Calculations on monoclinic RbAg3Sb2 (rubidium silver antimonide) (C2/m) with r²SCAN yield an elastic modulus of 36 GPa.